DFT results

formula & system & functional & remark & core-level Ni 2p3/2 binding-energy shift (relative to the substrate's own line) [eV] \\
\hline
bare NiSi(010), in the setting Pnma, whose b is the shortest axis & surface Ni atom (bonded to H and 4 Si, and to Si of the adsorbate; 0.3 Å above the adsorbate-free surface's top heavy atom) beside intact adsorbed SiH(NMe2)3, coverage 0.89 per nm² & PBEsol ΔSCF on r2SCAN+rVV10 geometries & its lab check passed, but had no case like this; the thin slab distorts; the surface is metastable, as it has a lower form; at best metastable, as a reacted form is lower & 0.05 \\